Simulation summary

triclinic C18H28CoN14O2S2 (#2) by r²SCAN+rVV10 shifted to the HSE06 gap -> n_∞ 1.65, ion-clamped dielectric constant 2.73, refractive index at 589 nm 1.67, Δn (long-wavelength limit) 0.175, Δn at 589 nm 0.190, Abbe number V_d 48
orthorhombic ZnFeO(AsO4) (#19) by r²SCAN+U shifted to the HSE06 gap -> n_∞ 1.90, ion-clamped dielectric constant 3.60, refractive index at 589 nm 1.96, Δn (long-wavelength limit) 0.096, Δn at 589 nm 0.120, Abbe number V_d 19
monoclinic Tl3La2ScS6 (#12) by r²SCAN+rVV10 shifted to the HSE06 gap -> n_∞ 2.62, ion-clamped dielectric constant 6.85, refractive index at 589 nm 2.83, Δn (long-wavelength limit) 0.059, Δn at 589 nm 0.091, absorption threshold for vertical transitions at α = 1 μm⁻¹ 2.93 eV
triclinic CrSi4O10 (#2) by r²SCAN+U shifted to the HSE06 gap -> n_∞ 1.56, ion-clamped dielectric constant 2.43, refractive index at 589 nm 1.58, Δn (long-wavelength limit) 0.042, Δn at 589 nm 0.048, Abbe number V_d 35